[PBEsol] C diffusion along the (10-12)[1-210] symmetric tilt grain boundary in hcp Ru (remark: the same calculation in r2SCAN missed its lab check): energy of the substitutional C above the most stable state of C there = 1.53 eV, energy of the interstitial C above the most stable state of C there = 0.00 eV
[RPBE] C diffusion along the Σ7 (321)[-111] symmetric tilt grain boundary in fcc Rh (remark: the same calculation in r2SCAN missed its lab check): energy of the substitutional C above the most stable state of C there = 0.73 eV, energy of the interstitial C above the most stable state of C there = 0.00 eV
[r²SCAN] C diffusion along the coincidence interface of Rh(111) with β-Si3N4(0001), commensurate 25:3 interface supercell, rotated 30°, Si₃N₄ strained 2%/2% (remark: this method missed its lab check; an idealized interface): energy of the substitutional C above the most stable state of C there = 0.41 eV, energy of the interstitial C above the most stable state of C there = 0.00 eV
[RPBE] C migration along the Ti-terminated Rh(111)/TiN(111) coincidence interface, commensurate 16:13 interface supercell, rotated 13.9°, TiN strained -0.4%/-0.4% (remark: the same calculation in r2SCAN missed its lab check; an idealized interface; metastable, as the host can rebuild around the defect): energy of the substitutional C above the most stable state of C there = 1.65 eV